Simulation summary

With hybrid DFT (HSE06), we obtain for C on O's site next to Ge on Zr's site in monoclinic ZrO2 [P21/c] (charge -1, spin 1/2, on the O site with 4 Zr at a mean 2.21 Å, about C1 symmetry, nucleus: Zr with 6 O at 2.02 to 2.34 Å and 1 C at 2.32 Å, 2.32 Å from the atom with the most spin) (remark: this charge is never the stable one; the isotropic part is numerically unsure by about 3 MHz; the isotropic part lacks core polarization) a ⁹¹Zr Fermi contact term A_iso of -13.9 MHz.